Compound; Space group; Theory; Remark; E_mix (ref. SrCaAg6 and SrCaMg6, both Pmm2) [meV per atom]
SrCaMg2Ag4; Pmm2; PET-OMat-S (machine-learned potential); doubtful: the cell and its end members may not have kept one structure; -106.9
SrCaMg5Ag; Pm; MS1; doubtful: it includes the strain energy of another functional's geometry; -55.08